DFT results

Crystal, Symmetry, Functional, Result
PrGdCu2O2Se2, "P4mm, #99", DFT (r2SCAN), electron effective mass m* 0.33 m_e
VPd9Sn2, P4/mmm, DFT (r2SCAN), bulk modulus B_0 171 GPa
Ba6NpO8, Fm-3m, r²SCAN+U, net spin moment 0.20 μB per atom
TlYIn2Cl6, P21/c, r²SCAN+rVV10, enthalpy of formation -1.72 eV/atom
NpBr2Cl3, "Imm2, #44", r²SCAN+rVV10, first-neighbor distance r(Np–Cl) 2.46 Å; first-neighbor distance r(Np–Br) 2.62 Å
CaCo2AsN, Cmcm, DFT (r2SCAN), net spin moment 0.00 μB per atom
ThNCl, P4/nmm, DFT (r2SCAN), electron effective mass m* 0.72 m_e
Na5NpS5, C2/m, DFT (r2SCAN), conduction-band density-of-states effective mass 4.9 m_e; N_C (300 K) 2.7e+20 per cm³; spacing of the two lowest conduction bands in the spin channel of the CBM 0.04 eV; hole eff. mass 4.6 m_e; effective hole mass for density of states calculations 6.4 m_e; N_v at 300 K 4.1e+20 per cm³